Calculated properties

Compound & Case & Theory & Remark & log10(k_reverse [s⁻¹]) at 125 °C, incl. ZPE & log10(k_reverse [s⁻¹]) at 400 °C, incl. ZPE \\
\hline
a regular Si-Si bond near the interface of SiO2 on Si(001) (model 2) & 1.9 Å into the Si from interface 1, total charge 0, reaction: Si-Si + HF → Si-F + H-Si & HSE06 + transition-state theory with a kT/h prefactor & one path at one site in one model; an end point may not be fully relaxed; not checked against measurements & -17.3 & -4.7 \\
Si dangling bond (three O back bonds) near the interface of SiO2 with the polar faces of 4H-SiC & 4.6 Å into the amorphous SiO2 from interface 1, the Si face, (0001), of 4H-SiC against SiO2, total charge +1, reaction: Si-H → bare Si + H on a nearby anion & r²SCAN + transition-state theory with a kT/h prefactor & one path at one site in one model; the products have a lower arrangement; the same calculation in HSE06 missed its lab check & 8.6 & 10.6 \\
threefold-coordinated As with a dangling bond (bonded to one Al, one Ga and one In) near the interface of Al2O3 on As-terminated (001) In0.5Ga0.5As & 1.1 Å into the In0.5Ga0.5As from interface 1, the upper As-terminated (001) face of In0.5Ga0.5As against Al2O3, total charge 0, reaction: among the atoms of As-H + HF, a step that breaks As-H, Al-O and F-H and forms As-As, O-Al, O-Al, Al-O, Al-O and H-H & HISS + transition-state theory with a kT/h prefactor & one path at one site in one model; a more direct path may be much lower; an end point may not be fully relaxed; may include a change elsewhere in the stack; not checked against measurements & -7.3 & 1.2 \\